First-principles data

formula; theory; remark; enthalpy of activation at 298 K for a single step [kJ mol⁻¹]
gas-phase reaction SiH3CH3 → CH4 + SiH2; ωB97M(2)//PBE0-D3(BJ); the same calculation in ωB97M-V missed its lab check on main-group barriers; 307.2